Simulation summary

With harmonic transition-state theory on RPBE//rev-vdW-DF2, we obtain for the reaction Ru(C2H5)Cp(CO)2* → Ru(C2H4)Cp(CO)2* + H* on Ru(10-15) (remark: an adsorbate's ring lies on the surface, and has nearly left its metal) a log10 of the backward rate constant in s⁻¹ (300 °C, per site at unit coverages) of -8.4.
With harmonic transition-state theory on RPBE//rev-vdW-DF2, we obtain for the reaction C6H6* → cyclo[CCHCHCHCHCH]* + H* on Si-terminated tetragonal WSi2(112) precovered with 14.5 Si per nm² (lateral cell area: 1.24 nm²) (remark: the surface itself rearranges; the layer rearranges into a lower form than its reference; the search may have missed a lower arrangement of the layer) a log10 of the backward rate constant in s⁻¹ (300 °C, per site at unit coverages) of -3.2.
Calculations on CHC* → CH* + C* on N-precovered Ir(111) (5.8 N/nm²) (lateral cell area: 1.03 nm²) with harmonic transition-state theory on RPBE//rev-vdW-DF2 yield a log10 of the backward rate constant in s⁻¹ (300 °C, per site at unit coverages) of 2.6.